DFT results

We ran HSE06 on a Si dangling bond (backed by one Ge, one O and one Si) near the interface of SiO2 on Si0.5Ge0.5(001) strained to Si (0.7 Å into the Si0.5Ge0.5 from interface 2, total charge +1, reaction: among the atoms of Si-H + H in a bond of the channel, a step that breaks Si-H and Si-H and forms Si-Si and H-H) (remark: one path at one site in one model; a more direct path may be much lower; the H2 is bound to the site; this method missed its lab check) and found that its energy of the transition structure minus the summed energies of a lone neutral dangling bond, a gas-phase H2 molecule and a hole at the Si0.5Ge0.5 VB maximum is 1.11 eV.